Within rigid-ion Morse (force field), the MgZnO₂(100) surface in No. 33 (5.7 Å film) is found to have an E_surf of 1.21 J m⁻².
Within WC, a sulfur-for-nitrogen substitution (S(N)) in trilithium nitride in No. 191 (1 in 8) (remark: doubtful: the moment doesn't fit the electron count, so bands are partly filled on this k-mesh) is found to have a total magnetic moment per cell of 0.701 μB and a highest spin moment of any atom of 0.009 μB.
Within HSE06, the TaVCrC₂(112̄0) surface in No. 160 (8.9 Å film) is found to have a net spin moment of 0.41 μB per atom.
Within PBEsol, GaPTe2Se2 in P1 is found to have a harmonic average of the effective mass of holes over crystal directions of 0.255 m0, a modulus of rigidity (Hill average) of 12.49 GPa, a Hill Young's modulus E_H of 31.32 GPa, a Poisson's ratio ν_H in the Hill approximation of 0.254, a longitudinal sound speed in the polycrystalline material of 2.740 km s⁻¹ and a transverse elastic wave velocity in the polycrystal of 1.574 km s⁻¹.